Simulation summary

Sr<sub>2</sub>VPO<sub>7</sub> in Cm, La<sub>Sr</sub>, 1 of 6 replaced | optB88-vdW | net spin moment of the cell: 1 μB | largest spin moment on one atom: 0.474 μB
Y<sub>6</sub>UO<sub>12</sub> (yttrium uranium oxide) in R-3, Li<sub>i</sub><sup>0</sup>, 38-atom simulation cell | DFT-r2SCAN | net spin moment of the cell: 1 μB | largest spin moment on one atom: 0.455 μB
BaRhF<sub>6</sub> (barium rhodium fluoride) in R-3m, Cl<sub>F</sub>, 1 of 18 replaced | DFT-r2SCAN | net spin moment of the cell: 3 μB | largest spin moment on one atom: 0.634 μB
2H delafossite CuAlO<sub>2</sub>, Fe<sub>Cu</sub>, 1 of 8 replaced | r2SCAN+rVV10 | net spin moment of the cell: 3 μB | largest spin moment on one atom: 2.789 μB
Mg<sub>2</sub>Si (magnesium silicide) in Fm-3m, W<sub>Mg</sub>, 1 of 32 replaced | DFT (LDA) | net spin moment of the cell: 0.008 μB | largest spin moment on one atom: 0.003 μB
Rb<sub>2</sub>NaErF<sub>6</sub> (rubidium sodium erbium fluoride) in Fm-3m, Lu<sub>Er</sub>, 1 of 4 replaced | DFT-PBEsol | net spin moment of the cell: 9 μB | largest spin moment on one atom: 2.895 μB
Y<sub>2</sub>C<sub>3</sub>N<sub>6</sub> in C2/m, Be<sub>C</sub> (site 2 of 2), 1 of 9 replaced | r2SCAN+rVV10 (remark: doubtful) | net spin moment of the cell: 2 μB | largest spin moment on one atom: 0.715 μB
CsNaHgTe2 in C2/m, neutral Na vacancy, 30-atom cell | r2SCAN+D4 | net spin moment of the cell: 1 μB | largest spin moment on one atom: 0.131 μB
In2AlPSb2 in P3m1, neutral Sb vacancy (site 1 of 4), 48-atom cell | DFT-PBEsol (remark: doubtful: the moment doesn't fit the electron count, so bands are partly filled on this k-mesh) | net spin moment of the cell: 0.556 μB | largest spin moment on one atom: 0.047 μB
B1 AlN, Fe<sub>Al</sub>, 1 of 16 replaced | DFT-PBEsol | net spin moment of the cell: 1 μB | largest spin moment on one atom: 0.842 μB
ScAl2B3N6 in Cm, Sn substituting for Al (site 2 of 2), 1 in 6 | GAM | net spin moment of the cell: 1 μB | largest spin moment on one atom: 0.361 μB
ramsdellite TiO<sub>2</sub>, Au<sub>Ti</sub>, 1 of 8 replaced | DFT-r2SCAN | net spin moment of the cell: 1 μB | largest spin moment on one atom: 0.372 μB
Na2MgAlF7 in Imma, neutral F vacancy (next to 1 Al), 44-atom cell | DFT-PBEsol | net spin moment of the cell: 1 μB | largest spin moment on one atom: 0.044 μB
KInBr<sub>3</sub> (potassium indium bromide) in P-3, Sr<sub>K</sub> (9-fold site), 1 of 8 replaced | TASK | net spin moment of the cell: 1 μB | largest spin moment on one atom: 0.251 μB
ScGa<sub>3</sub>Al<sub>3</sub>N<sub>7</sub> (scandium gallium aluminum nitride) in Cm, V<sub>N</sub><sup>0</sup> (site 5 of 7), 42-atom simulation cell | r2SCAN+rVV10 | net spin moment of the cell: 1 μB | largest spin moment on one atom: 0.103 μB
Rb2ZnTe2 in Ibam, P substituting for Te, 1 in 12 | DFT-PBEsol | net spin moment of the cell: 1 μB | largest spin moment on one atom: 0.384 μB
K<sub>4</sub>ZnSb<sub>2</sub> (potassium zinc antimonide) in R-3m, Ag<sub>Zn</sub>, 1 of 4 replaced | r2SCAN0 | net spin moment of the cell: 1 μB | largest spin moment on one atom: 0.256 μB
ordered Sc<sub>0.4</sub>In<sub>0.4</sub>Ga<sub>0.2</sub>N in Immm, Ti<sub>Sc</sub>, 1 of 6 replaced | r2SCAN+rVV10 | net spin moment of the cell: 0.958 μB | largest spin moment on one atom: 0.504 μB
trirutile Ta<sub>2</sub>VO<sub>6</sub>, Li<sub>V</sub>, 1 of 4 replaced | DFT-HSE06 (remark: not the ground state) | net spin moment of the cell: 8 μB | largest spin moment on one atom: 2.334 μB
8H-ZnS, Bi<sub>S</sub> (site 1 of 4), 1 of 32 replaced | MS1 (remark: doubtful: the moment doesn't fit the electron count, so bands are partly filled on this k-mesh) | net spin moment of the cell: 0.556 μB | largest spin moment on one atom: 0.162 μB
Cd4Zn2Se5Te in P3m1, Sb substituting for Se (site 2 of 5), 1 in 15 | DFT-PBEsol (remark: doubtful) | net spin moment of the cell: 0.209 μB | largest spin moment on one atom: 0.045 μB
Na<sub>3</sub>PuO<sub>4</sub> (sodium plutonium oxide) in Fmmm, W<sub>Pu</sub>, 1 of 4 replaced | DFT-PBEsol | net spin moment of the cell: 10 μB | largest spin moment on one atom: 2.926 μB
RhBiS<sub>2</sub> (rhodium bismuth sulfide) in R-3m, Mn<sub>Rh</sub>, x_Mn = 25% | OFR2 (remark: doubtful) | net spin moment of the cell: 3.608 μB
MgAu<sub>2</sub>F<sub>8</sub> (magnesium gold fluoride) in P2<sub>1</sub>/c, Ag<sub>Mg</sub>, 1 of 4 replaced | DFT-r2SCAN | net spin moment of the cell: 1 μB | largest spin moment on one atom: 0.561 μB
Ga4PAs3 in Amm2, neutral P vacancy, 32-atom cell | HSE03 (remark: doubtful) | net spin moment of the cell: 0.500 μB | largest spin moment on one atom: 0.084 μB
Mg<sub>3</sub>Cd<sub>3</sub>S<sub>2</sub>Se<sub>4</sub> in Cm, V<sub>Mg</sub><sup>0</sup> (site 2 of 3), 36-atom simulation cell | TASK | net spin moment of the cell: 1.998 μB | largest spin moment on one atom: 0.291 μB
PbTi<sub>3</sub>O<sub>7</sub> (lead titanium oxide) in P2<sub>1</sub>/m, Au<sub>Pb</sub>, 1 of 4 replaced | r2SCAN+rVV10 | net spin moment of the cell: 1 μB | largest spin moment on one atom: 0.514 μB
KCl<sub>3</sub> (potassium chloride) in P-1, Te<sub>Cl</sub> (4-fold site), 1 of 24 replaced | DFT (LDA) | net spin moment of the cell: 1 μB | largest spin moment on one atom: 0.832 μB
ZrGeO4 in I41/a, Sc substituting for Ge, 1 in 8 | DFT-r2SCAN | net spin moment of the cell: 1 μB | largest spin moment on one atom: 0.103 μB
rock-salt CdS in Fm-3m, Sc<sub>Cd</sub>, 1 of 16 replaced | PBEsol+SOC (remark: doubtful) | net spin moment of the cell: 0.445 μB | largest spin moment on one atom: 0.017 μB
RbK₂Bi in P-6m2, Ba_K (next to 3 Bi and 6 K), substitution level 1/12 | BLYP (remark: doubtful: the moment doesn't fit the electron count, so bands are partly filled on this k-mesh) | net spin moment of the cell: 0.750 μB | largest spin moment on one atom: 0.093 μB
CoAlCl<sub>6</sub> (cobalt aluminum chloride), Zn<sub>Co</sub> in a sheet, 1 of 4 replaced | DFT (LDA) | net spin moment of the cell: 1 μB | largest spin moment on one atom: 0.248 μB